Simulation summary

thermal-mode ALD Mo on Mo(110) (precursor: MoCl4, co-reactant: H2), doses: 10 Pa for 2 s then 100 Pa for 10 s, with 5 s purges
functional: a mean-field microkinetic model on optB88-vdW//rev-vdW-DF2 (worse than guessing on published processes)
remark: this model missed its lab check; no growth of Mo, with solid MoCl2 favoured; that may be false, as this functional puts deposition too far uphill
net growth per cycle (GPC) of Mo at 100 °C: 0.00 atoms/nm²